DFT results

Experiment gives Al0.5Ga0.5As (alloy, F-43m) at ambient pressure a thermal conductivity of 11 W/(m K) (alloy). DFT-PBEsol predicts that CuAu-ordered GaAlAs2 [P-4m2] (at 2 GPa) (remark: doubtful: two programs disagree under PBEsol) has a lattice thermal conductivity parallel to c (300 K) of 36.91 W/m-K. WC gives TiMoN2 [I41/amd] a calculated band gap of 0.00 eV. DFT-PBEsol gives monoclinic Cu2GeMgSe3Te [Cm] (remark: doubtful: the gap is so narrow that the bands may be crossed or inverted) a calculated smallest direct gap of 0.061 eV. DFT-r2SCAN predicts that monoclinic ClHK2S [P21/m] has an electron band mass of 0.45 m₀.